Calculated properties

At the r²SCAN level, a V_Si-2H complex near the HfO<sub>2</sub>/Si(001) interface (3.1 Å deep in Si, interface 1, top HfO<sub>2</sub>/Si(001) interface) (remark: one site in one model; includes a wider rearrangement of the stack; its rebonding leaves an atom further out short of a bond; not checked against measurements) shows a binding energy (positive if bound) relative to 2 separate atoms of interstitial H 7.9 Å into the Si (Fermi level at the VBM of Si) of 2.60 eV and a binding energy (positive if bound) relative to 2 separate atoms of interstitial H 7.9 Å into the Si (Fermi level at mid-gap of Si) of 4.11 eV.